DFT results

EuCoNiBi2 intermetallic (P4/nmm, no. 129) / PBE+U / volume 22.5 Å³ per atom
YScGa4N6 (Cm) / PBE / volume 13.1 Å³ per atom
CrFe4 intermetallic (C2/m, no. 12), +2.4% uniaxial strain along [001] / PBEsol (remark: doubtful) / volume 11.1 Å³ per atom
tin titanium nitride SnTiN2 (R-3m, no. 166), at 15 GPa / PBEsol / volume 11.1 Å³ per atom